HSE06 on r2SCAN geometries run on a-InGaZnO4 (cooling rate 270 K/ps), Ga atom (bonded to 4 O; 3.77 Å from the defect) at an O vacancy (charge 0; the missing O was bonded to 2 In and 1 Ga; nearest metals Ga at 1.7 Å, In at 2.0 Å, In at 2.5 Å, Zn at 2.9 Å and In at 3.0 Å) (remark: such values missed their lab check; a learned potential made the glass) finished: ⁷¹Ga quadrupole coupling C_Q (eQV_zz/h) = 15.4 MHz